According to HSE06, Mn on B's site in BN (F-43m) (charge +1, spin 1/2, about D2d symmetry, nucleus: B with 4 N at 1.56 Å, 5.12 Å from the atom with the most spin, mean of 4 alike) (remark: in a test radical the isotropic part was over 25% off the all-electron value) has a smallest-magnitude ¹¹B A-tensor principal component of 0.19 MHz, a boron-11 HFC principal value (second largest in magnitude) of 0.31 MHz, a largest-magnitude principal value of the ¹¹B hyperfine tensor of 0.77 MHz and a part of the ¹¹B hyperfine constant a_iso due to core-electron spin polarization of -0.03 MHz.

At the HSE06 level, the boron-phosphorus pair (B_{C}–P_{Si}) in 4H-silicon carbide (#186) (4H polytype, charge +1, spin 1/2, on the quasi-cubic site of C and the quasi-cubic site of Si, about C1 symmetry, nucleus: B with 1 P at 1.87 Å and 3 Si at 1.95 to 2.02 Å, part of the defect and with the most spin) (remark: in a test radical the isotropic part was over 25% off the all-electron value) shows a smallest-magnitude ¹¹B A-tensor principal component of -10.9 MHz, a boron-11 HFC principal value (second largest in magnitude) of -11.3 MHz, a largest-magnitude principal value of the ¹¹B hyperfine tensor of 55.2 MHz and a part of the ¹¹B hyperfine constant a_iso due to core-electron spin polarization of -29.1 MHz.